DFT results

- SrBi2Te4 [R-3m]: r²SCAN+rVV10 K_0 30 GPa
- Zr4NbC5 [I4/mmm]: DFT (r2SCAN) K_0 245 GPa
- Gd2NiP2 [#194]: DFT (r2SCAN) K_0 109 GPa
- LiLuCl4 [#13]: DFT (r2SCAN) K_0 20 GPa